Calculated properties

| crystal | space group | case | functional | remark | DOS near E<sub>F</sub> (about ±0.4 eV) [states/eV per atom] |
|---|---|---|---|---|---|
| NbWS3Te | P3m1 | neutral Te vacancy, under +0.8% of biaxial strain in the (0001) plane (on the ordered crystal's own axes), 24-atom cell | LDA | doubtful | 0.453 |
| La2Al2I | P63/mmc | neutral I interstitial, 40-atom cell | PBE | - | 0.530 |
| YZrB<sub>4</sub> (yttrium zirconium boride) | Immm | - | r2SCAN | - | 0.198 |
| TaNbC<sub>2</sub> (tantalum niobium carbide) | P-6m2 | neutral niobium vacancy (VNb), periodic cell with 36 atoms | PBEsol | - | 0.590 |
| Al4As3N | Pm-3m | - | r2SCAN | doubtful | 0.244 |
| rocksalt YAs | Fm-3m | arsenic-site silicon (SiAs), 1 of 16 replaced | r2SCAN | - | 0.187 |
| Sc-Zn compound ScZn<sub>3</sub> | P6<sub>3</sub>/mmc | - | SCAN | - | 0.435 |
| W<sub>3</sub>TaSe<sub>4</sub>Te<sub>4</sub> | P3m1 | - | rVV10 | - | 0.244 |